Simulation summary

* isolated Ru⁰–Os⁰ atom pair, lowest electronic state found, spin-unrestricted: scalar-relativistic r²SCAN number of excess majority-spin electrons at a distance of 1.8 Å 2, number of excess majority-spin electrons at a distance of 2 Å 4
* 3R-molybdenum disulfide, interstitial ruthenium atom: r²SCAN+rVV10 with HSE06 band edges (remark: a lower state may be missing; a charge may not be stable) minimum stable charge q_min -2 e
* CH3NH2/W(110): rev-vdW-DF2 (remark: this method missed its lab check on binding energies) Gibbs adsorption energy within the harmonic approximation at 200 °C and 10 Pa -0.14 eV, Gibbs adsorption energy within the harmonic approximation at 300 °C and 10 Pa 0.11 eV, Gibbs adsorption energy within the harmonic approximation at 400 °C and 10 Pa 0.35 eV
* La-substituted wurtzite GaN (4.17% cation-site substitution), stress-free, one quasi-random Ga46La2N48 cell: PBEsol (remark: the same calculation in r2SCAN+rVV10 missed its lab check) ε∞ (E ⊥ c) 6.11, high-frequency dielectric constant parallel to the c axis 6.28
* gallium and fluorine co-doped monoclinic ZrO2 (P21/c) with cation-site and anion-site dopant fractions of 3.12% and 1.56% respectively, stress-free, one quasi-random Zr31GaO63F cell: r²SCAN+rVV10 cell angle beta 99.1 °, volume per cation 35.04 Å^3
* diamond cubic Si (Fd-3m), Ge on Si's site: r2SCAN (remark: may be far off, from a poor partition) germanium Bader net charge at a total defect charge of 0 -0.39 e
* polar orthorhombic (Pca21) HfO2 with Al on 12.5% of the cation sites, Si on 6.25% of the cation sites and compensating vacancies on 3.12% of the O sites, stress-free, one quasi-random Hf26Al4Si2O62 cell: LDA (remark: not checked against measurements; uncertain, as one strain is very soft) bulk modulus K (VRH) 201 GPa, Hill-averaged shear modulus 77 GPa
* CH3NCCH2 adsorbed on the Al/Ni-terminated NiAl(110) surface: detailed balance with unit sticking on r²SCAN+rVV10//rev-vdW-DF2 (remark: the same calculation in rev-vdW-DF2 missed its lab check on binding energies) base-10 logarithm of the desorption rate constant in s⁻¹ at 200 °C -3.9, base-10 logarithm of the desorption rate constant in s⁻¹ at 300 °C 0.1, base-10 logarithm of the desorption rate constant in s⁻¹ at 400 °C 2.8
* monoclinic hafnium oxide (P21/c, No. 14), rhodium-on-hafnium substitution, net spin 1 μB at charge -2 and 0 μB at charge -3, in a metastable form at charge -3: HSE06 (remark: a lower electronic state was found; one vibration describes it poorly; the host also self-traps holes; such values missed their lab check) PL FWHM (0 K, hole capture, initial charge -3) 0.48 eV
* hydrogenated amorphous carbon (a-C:H) with 36% H (modelled as C96H54), one H2 molecule, at one cell's bottleneck, in a ring of 23 C atoms, centred 1.64 Å from the nearest atom of the undisturbed glass, closest contact H to H 1.73 Å, at the transition state: r²SCAN+rVV10 (remark: the glass is a bond-switching model) net Bader charge on the molecule 0.00 e, guest molecule bond length 0.737 Å, maximum displacement magnitude among the glass matrix atoms 0.15 Å, strain energy of the glass network 0.11 eV
* Mo(110), with half a layer of O in threefold hollows (2×1), C atom (in CH3In; bonded to 3 H and In) of reacted InMe3 (split into CH3In (on Mo) and 2 × CH3 (on Mo)), coverage 0.89 per nm²: PBEsol ΔSCF on r²SCAN+rVV10 geometries (remark: its lab check passed, but had no case like this; other products may be lower) BE(C 1s) relative to the Fermi edge with single-line experimental calibration 284.10 eV
* decomposition of adsorbed Mo(HCl)NCl to adsorbed MoNCl and HCl over the Mo/N-terminated (001) surface of β-Mo2N: harmonic transition-state theory on RPBE//rev-vdW-DF2 log10(k1/s⁻¹), forward step, T = 200 °C 5.9, log10(k1/s⁻¹), forward step, T = 300 °C 7.1, log10(k1/s⁻¹), forward step, T = 400 °C 7.9, log₁₀(k_−1/s⁻¹), reverse step, per site with θ = 1 for each reacting adsorbate, T = 300 °C 6.8
* La2O3 on SiO2 (both amorphous), O atom (bonded to 4 La at 2.31 to 2.61 Å; 6.1 Å into the amorphous La2O3 from the interface) in a stack: HSE06 (remark: one small model of the interface) IAO-derived net atomic charge q(O) in the ground state -0.74 e
* gaseous PhSH, name: benzenethiol: ωB97M-V without VV10//ωB97X-D3(BJ) (remark: not checked against measurements) electronic contribution to the mean static polarizability 13.8 Å^3
* antipolar orthorhombic (Pbca) ZrO2 with Ti on 6.25% of the cation sites, clamped to the polar phase's (001) plane at +3% biaxial strain, in its own lowest orientation, one quasi-random Zr30Ti2O64 cell: LDA (remark: not checked against measurements) theoretical band gap Eg (counting any defect levels) 2.94 eV
* Sn replacing Si at the Σ11 (113)[1-10] STGB in fluorite-structure CoSi2, substituting on the most compressed Si site, one solute atom per 0.94 nm²: r2SCAN (remark: not checked against measurements) segregation energy relative to a substitutional site in bulk CoSi2 (negative = favorable segregation) 0.74 eV